At the DFT (r2SCAN) level, PdMn2N (Pmmn, no. 59) shows a 3d-projected electron count per Mn site in the occupied bands of 5.4, a centre of gravity of the occupied Mn 3d states with respect to the Fermi energy of -3.34 eV, a 4d-projected electron count per Pd site in the occupied bands of 9.4, a centre of gravity of the occupied Pd 4d states with respect to the Fermi energy of -2.82 eV, a 2p-projected electron count per N site in the occupied bands of 4.4 and a centre of gravity of the occupied N 2p states with respect to the Fermi energy of -5.41 eV.
At the DFT (r2SCAN) level, Ga2In2Ba3Ge4 (P-3m1, no. 164) shows a 4s-projected electron count per Ga site in the occupied bands of 1.3, a centre of gravity of the occupied Ga 4s states with respect to the Fermi energy of -6.64 eV, a 4p-projected electron count per Ga site in the occupied bands of 2.5, a centre of gravity of the occupied Ga 4p states with respect to the Fermi energy of -2.97 eV, a 4s-projected electron count per Ge site in the occupied bands of 1.4 and a centre of gravity of the occupied Ge 4s states with respect to the Fermi energy of -8.55 eV.
According to DFT (r2SCAN), Ir2NpSi2 (P4/nmm, no. 129) has a 6d-projected electron count per Np site in the occupied bands of 2.5, a centre of gravity of the occupied Np 6d states with respect to the Fermi energy of -3.41 eV, a 5f-projected electron count per Np site in the occupied bands of 4.1, a centre of gravity of the occupied Np 5f states with respect to the Fermi energy of -0.85 eV, a 5d-projected electron count per Ir site in the occupied bands of 8.0 and a centre of gravity of the occupied Ir 5d states with respect to the Fermi energy of -3.55 eV.
According to DFT (r2SCAN), Hf6AlSn2 (P-62m) has a 5p-projected electron count per Sn site in the occupied bands of 3.1 and a centre of gravity of the occupied Sn 5p states with respect to the Fermi energy of -2.73 eV.
According to r2SCAN+U, InFe4BaO7 (P2_1, no. 4) has a 5p-projected electron count per In site in the occupied bands of 0.7, a DOS-weighted average of E − E_VBM over occupied In 5p states of -5.00 eV, a 2p-projected electron count per O site in the occupied bands of 5.2 and a DOS-weighted average of E − E_VBM over occupied O 2p states of -3.96 eV.
At the DFT (r2SCAN) level, Zn3AmP3 (Cmcm, no. 63) shows a 6d-projected electron count per Am site in the occupied bands of 2.3, a 5f-projected electron count per Am site in the occupied bands of 6.6, a centre of gravity of the occupied Am 5f states with respect to the Fermi energy of -0.72 eV, a 3d-projected electron count per Zn site in the occupied bands of 10, a centre of gravity of the occupied Zn 3d states with respect to the Fermi energy of -7.14 eV and a 3p-projected electron count per P site in the occupied bands of 4.3.
According to DFT (r2SCAN), Al4Pt3PdY2 (P-4m2, no. 115) has a 3p-projected electron count per Al site in the occupied bands of 2.2 and a centre of gravity of the occupied Al 3p states with respect to the Fermi energy of -3.35 eV.
According to DFT (r2SCAN), Au2Cu5Pt2 (C2/m, no. 12) has a 5d-projected electron count per Pt site in the occupied bands of 9.2, a centre of gravity of the occupied Pt 5d states with respect to the Fermi energy of -3.08 eV, a 3d-projected electron count per Cu site in the occupied bands of 9.8, a centre of gravity of the occupied Cu 3d states with respect to the Fermi energy of -2.49 eV, a 5d-projected electron count per Au site in the occupied bands of 9.7 and a centre of gravity of the occupied Au 5d states with respect to the Fermi energy of -4.63 eV.
According to DFT (r2SCAN), Cu2CoGeSe4 (Pmn21) has a 3d-projected electron count per Cu site in the occupied bands of 9.7, a DOS-weighted average of E − E_VBM over occupied Cu 3d states of -2.03 eV, a 3d-projected electron count per Co site in the occupied bands of 7.5, a DOS-weighted average of E − E_VBM over occupied Co 3d states of -2.82 eV, a 4s-projected electron count per Ge site in the occupied bands of 1.4 and a DOS-weighted average of E − E_VBM over occupied Ge 4s states of -10.00 eV.
At the DFT (r2SCAN) level, Zn3Mg5 (I4/mcm, no. 140) shows a 3d-projected electron count per Zn site in the occupied bands of 10 and a centre of gravity of the occupied Zn 3d states with respect to the Fermi energy of -7.66 eV.
According to r2SCAN+rVV10, Pb4Bi2Te2Se5 (R-3m) has a 6s-projected electron count per Pb site in the occupied bands of 1.9, a DOS-weighted average of E − E_VBM over occupied Pb 6s states of -7.54 eV, a 6p-projected electron count per Pb site in the occupied bands of 1.6, a 6s-projected electron count per Bi site in the occupied bands of 2.0, a DOS-weighted average of E − E_VBM over occupied Bi 6s states of -10.73 eV and a 6p-projected electron count per Bi site in the occupied bands of 2.5.
At the r2SCAN+rVV10 level, BiNi2Te3 (P-3m1) shows a 5s-projected electron count per Te site in the occupied bands of 1.9, a centre of gravity of the occupied Te 5s states with respect to the Fermi energy of -11.87 eV, a 5p-projected electron count per Te site in the occupied bands of 4.2 and a centre of gravity of the occupied Te 5p states with respect to the Fermi energy of -3.70 eV.
At the DFT (r2SCAN) level, UPm2O6 (Immm, no. 71) shows a 2p-projected electron count per O site in the occupied bands of 4.7 and a DOS-weighted average of E − E_VBM over occupied O 2p states of -2.00 eV.
According to DFT (r2SCAN), BaIn2Ga2 (I4/mmm) has a 4s-projected electron count per Ga site in the occupied bands of 1.2, a centre of gravity of the occupied Ga 4s states with respect to the Fermi energy of -5.98 eV, a 4p-projected electron count per Ga site in the occupied bands of 2.2 and a centre of gravity of the occupied Ga 4p states with respect to the Fermi energy of -2.89 eV.
At the DFT (r2SCAN) level, YRhZn3 (P21/m) shows a 4d-projected electron count per Y site in the occupied bands of 2.5, a centre of gravity of the occupied Y 4d states with respect to the Fermi energy of -2.41 eV, a 4d-projected electron count per Rh site in the occupied bands of 8.7, a centre of gravity of the occupied Rh 4d states with respect to the Fermi energy of -2.21 eV, a 3d-projected electron count per Zn site in the occupied bands of 10 and a centre of gravity of the occupied Zn 3d states with respect to the Fermi energy of -7.41 eV.
According to DFT (r2SCAN), Ca2Cu2In (Immm) has a 3d-projected electron count per Cu site in the occupied bands of 9.8, a centre of gravity of the occupied Cu 3d states with respect to the Fermi energy of -2.97 eV, a 5s-projected electron count per In site in the occupied bands of 1.6, a centre of gravity of the occupied In 5s states with respect to the Fermi energy of -5.54 eV, a 5p-projected electron count per In site in the occupied bands of 3.4 and a centre of gravity of the occupied In 5p states with respect to the Fermi energy of -1.82 eV.
According to r2SCAN+rVV10, YPmTl2Se4 (P2/m, no. 10) has a 6s-projected electron count per Tl site in the occupied bands of 1.9, a DOS-weighted average of E − E_VBM over occupied Tl 6s states of -4.93 eV, a 6p-projected electron count per Tl site in the occupied bands of 0.9, a 5d-projected electron count per Pm site in the occupied bands of 1.8, a 4d-projected electron count per Y site in the occupied bands of 1.7 and a 4p-projected electron count per Se site in the occupied bands of 4.7.
At the DFT (r2SCAN) level, Zn2Ba2As2O (C2/m, no. 12) shows a 5p-projected electron count per Ba site in the occupied bands of 5.9, a DOS-weighted average of E − E_VBM over occupied Ba 5p states of -13.28 eV, a 3d-projected electron count per Zn site in the occupied bands of 10, a DOS-weighted average of E − E_VBM over occupied Zn 3d states of -6.87 eV, a 4s-projected electron count per As site in the occupied bands of 1.8 and a DOS-weighted average of E − E_VBM over occupied As 4s states of -10.16 eV.
According to DFT (r2SCAN), Ca5Zn3 (P4/mmm) has a 3d-projected electron count per Zn site in the occupied bands of 10 and a centre of gravity of the occupied Zn 3d states with respect to the Fermi energy of -7.15 eV.
According to DFT (r2SCAN), CrVSi4 (P2, no. 3) has a 3d-projected electron count per V site in the occupied bands of 4.3, a centre of gravity of the occupied V 3d states with respect to the Fermi energy of -2.14 eV, a 3d-projected electron count per Cr site in the occupied bands of 5.6, a centre of gravity of the occupied Cr 3d states with respect to the Fermi energy of -2.28 eV, a 3p-projected electron count per Si site in the occupied bands of 2.7 and a centre of gravity of the occupied Si 3p states with respect to the Fermi energy of -5.11 eV.
At the DFT (r2SCAN) level, CoMnSb (Fm-3m, no. 225) shows a 5p-projected electron count per Sb site in the occupied bands of 3.8 and a centre of gravity of the occupied Sb 5p states with respect to the Fermi energy of -4.13 eV.
According to DFT (r2SCAN), In3Rh2TiZr2 (Amm2, no. 38) has a 4d-projected electron count per Zr site in the occupied bands of 3.0, a centre of gravity of the occupied Zr 4d states with respect to the Fermi energy of -2.45 eV, a 3d-projected electron count per Ti site in the occupied bands of 2.8, a centre of gravity of the occupied Ti 3d states with respect to the Fermi energy of -1.93 eV, a 4d-projected electron count per Rh site in the occupied bands of 8.3 and a centre of gravity of the occupied Rh 4d states with respect to the Fermi energy of -3.05 eV.
According to DFT (r2SCAN), Pt2BaSb2 (C2/m, no. 12) has a 5p-projected electron count per Sb site in the occupied bands of 3.6 and a centre of gravity of the occupied Sb 5p states with respect to the Fermi energy of -3.68 eV.
At the DFT (r2SCAN) level, La2Ag2Au3 (Cmcm) shows a 5d-projected electron count per La site in the occupied bands of 2.2, a centre of gravity of the occupied La 5d states with respect to the Fermi energy of -2.60 eV, a 4f-projected electron count per La site in the occupied bands of 0.2, a centre of gravity of the occupied La 4f states with respect to the Fermi energy of -2.30 eV, a 4d-projected electron count per Ag site in the occupied bands of 9.8 and a centre of gravity of the occupied Ag 4d states with respect to the Fermi energy of -4.86 eV.
At the DFT (r2SCAN) level, AcOCl (P4/nmm, no. 129) shows a 3p-projected electron count per Cl site in the occupied bands of 5.4 and a DOS-weighted average of E − E_VBM over occupied Cl 3p states of -2.03 eV.
At the DFT (r2SCAN) level, SrZn6Al4 (P-6m2) shows a 3d-projected electron count per Zn site in the occupied bands of 10, a centre of gravity of the occupied Zn 3d states with respect to the Fermi energy of -7.84 eV, a 3p-projected electron count per Al site in the occupied bands of 3.2 and a centre of gravity of the occupied Al 3p states with respect to the Fermi energy of -3.42 eV.
At the DFT (r2SCAN) level, K2PbGeO4 (Pmn21) shows a 3p-projected electron count per K site in the occupied bands of 6.0, a DOS-weighted average of E − E_VBM over occupied K 3p states of -12.18 eV, a 6s-projected electron count per Pb site in the occupied bands of 1.7, a DOS-weighted average of E − E_VBM over occupied Pb 6s states of -5.85 eV, a 6p-projected electron count per Pb site in the occupied bands of 1.1 and a DOS-weighted average of E − E_VBM over occupied Pb 6p states of -2.47 eV.
At the r2SCAN+rVV10 level, Li2PtO6H6 (P-3, no. 147) shows a 5d-projected electron count per Pt site in the occupied bands of 7.7, a DOS-weighted average of E − E_VBM over occupied Pt 5d states of -3.18 eV, a 2p-projected electron count per O site in the occupied bands of 5.0, a DOS-weighted average of E − E_VBM over occupied O 2p states of -3.70 eV, a 1s-projected electron count per H site in the occupied bands of 0.3 and a DOS-weighted average of E − E_VBM over occupied H 1s states of -6.38 eV.
At the DFT (r2SCAN) level, In2ScSr (Pmma, no. 51) shows a 3d-projected electron count per Sc site in the occupied bands of 1.8, a centre of gravity of the occupied Sc 3d states with respect to the Fermi energy of -1.58 eV, a 5s-projected electron count per In site in the occupied bands of 1.4, a centre of gravity of the occupied In 5s states with respect to the Fermi energy of -5.56 eV, a 5p-projected electron count per In site in the occupied bands of 2.6 and a centre of gravity of the occupied In 5p states with respect to the Fermi energy of -2.06 eV.
According to DFT (r2SCAN), HfRu2Ge (Fm-3m, no. 225) has a 4p-projected electron count per Ge site in the occupied bands of 2.7 and a centre of gravity of the occupied Ge 4p states with respect to the Fermi energy of -5.06 eV.
According to r2SCAN+rVV10, CsRbZn2Sb2 (P-3m1) has a 5s-projected electron count per Sb site in the occupied bands of 1.8, a DOS-weighted average of E − E_VBM over occupied Sb 5s states of -8.94 eV, a 5p-projected electron count per Sb site in the occupied bands of 4.6 and a DOS-weighted average of E − E_VBM over occupied Sb 5p states of -1.85 eV.
According to DFT (r2SCAN), Au3InSn3 (R-3) has a 5d-projected electron count per Au site in the occupied bands of 9.6, a centre of gravity of the occupied Au 5d states with respect to the Fermi energy of -5.09 eV, a 5s-projected electron count per In site in the occupied bands of 1.4, a centre of gravity of the occupied In 5s states with respect to the Fermi energy of -5.36 eV, a 5p-projected electron count per In site in the occupied bands of 2.0 and a centre of gravity of the occupied In 5p states with respect to the Fermi energy of -4.09 eV.